First-principles data

r2SCAN+rVV10 predicts that IrCo6Pt5 (Cmmm) has a calculated band gap of 0.00 eV.